Calculations on monoclinic Be2ClF7 [Cc] with the Bethe-Salpeter equation for an X-ray absorption spectrum (on r2SCAN's bands) yield a Cl K-edge XANES first-peak cross section (BSE) of 1.26 Mb.